First-principles data

DD-PBE0 on HSE06 geometries gives Ir_{Zr} in monoclinic zirconium dioxide in P21/c (charge +2, spin 3/2, about C1 symmetry, nucleus: O with 1 Ir at 1.87 Å and 2 Zr at 2.18 to 2.25 Å, 1.87 Å from the atom with the most spin) an isotropic part of the ¹⁷O hyperfine tensor of -7.61 MHz, a uniaxial hyperfine constant b of the oxygen-17 nucleus (A∥ = a + 2b) of 7.97 MHz, a ¹⁷O C_Q of -5.25 MHz and a Voronoi atomic spin population ρ of 0.274 electrons.

DFT-HSE06 predicts that the Mg_{Hf}–H_{i} center in ferroelectric orthorhombic hafnia (charge 0, spin 1/2, about C1 symmetry, nucleus: O with 3 Hf at 2.02 to 2.21 Å, 2.6 Å from the atom with the most spin) (remark: this charge is never the stable one; the electron may be partly the host's own) has an isotropic part of the ¹⁷O hyperfine tensor of -12.9 MHz, a uniaxial hyperfine constant b of the oxygen-17 nucleus (A∥ = a + 2b) of -11.5 MHz, a ¹⁷O C_Q of 1.93 MHz, a η of 0.58, a Voronoi atomic spin population ρ of 0.064 electrons and a local s-channel spin population (PAW-sphere projection) of 0.002 electrons.